Calculated properties

With hybrid DFT (HSE06), we obtain for Ga4Zr3O12 [C2/m] a calculated least direct gap of 4.93 eV and a calculated band gap with spin-orbit coupling of 4.91 eV. With DFT (r2SCAN), we obtain for Nb6PtAl [Pm-3] a density of 9.34 g/cm³, an energy above competing phases of 16 meV/atom, a cohesive energy of 6.32 eV/atom and a states at Fermi level of 1.33 per eV per atom. With r2SCAN0, we obtain for Cs2GeO3 [Cmcm] an electronic permittivity of 2.72, a lowest optical vibration at Γ of 56 cm⁻¹ and a highest vibration at Γ, with the longitudinal shift of 896 cm⁻¹. With hybrid DFT (HSE06), we obtain for Pb3SbF9 [P4/nmm] a calculated least direct gap of 5.58 eV and a calculated band gap with spin-orbit coupling of 5.08 eV. Calculations on the lutetium copper tantalum oxide LuCu6Ta7O22 [C2, #5] with r2SCAN+U yield a volume of 12.0 Å³/atom. Calculations on Bi2O(SeO4)2 [C2/m, #12] with hybrid DFT (HSE06) yield a calculated least direct gap of 4.48 eV and a calculated band gap with spin-orbit coupling of 3.80 eV. Calculations on Ga5Al5BiSb7As2 [P1] with DFT (r2SCAN) yield a shear modulus of 35 GPa and a Young's modulus of 87 GPa. With DFT (r2SCAN), we obtain for the tantalum tungsten boride Ta5W4B2 [Cmmm, #65] a formation energy of -0.38 eV/atom.